Computed values

potassium sodium arsenide KNa2As in Pmmn, no. 59; PET-OMat-S (machine-learned potential); θD from the mean sound velocity 215.4 K
ZrZn2Si in P4/mmm; HSE06; θD from the mean sound velocity 444.9 K
intermetallic Nb2MoPt in P4/mmm, no. 123; PBEsol; θD from the mean sound velocity 312.0 K
intermetallic HfAuSn in F-43m, no. 216; PBEsol; θD from the mean sound velocity 166.4 K
cesium beryllium arsenide CsBe4As3 in P4/mmm, no. 123; PBEsol; θD from the mean sound velocity 355.7 K
CsVOBr4 in C2; PET-OMAD-S (machine-learned potential); θD from the mean sound velocity 105.6 K
lithium cadmium tin bromide Li2CdSnBr6 in R3, no. 146; r2SCAN; θD from the mean sound velocity 166.6 K
magnesium yttrium tin nitride MgY2SnN4 in I-42m, no. 121; HSE12s; θD from the mean sound velocity 380.5 K
Li2Al2SeS3 in C2, no. 5; HISS; θD from the mean sound velocity 380.7 K
indium gallium antimonide In3GaSb4 in Pmm2, no. 25; PBEsol; θD from the mean sound velocity 202.5 K
La2OSeF2 in R-3m, no. 166; PBEsol; θD from the mean sound velocity 347.1 K
In5Al2As5P2 in R3m, no. 160; PBEsol; θD from the mean sound velocity 282.6 K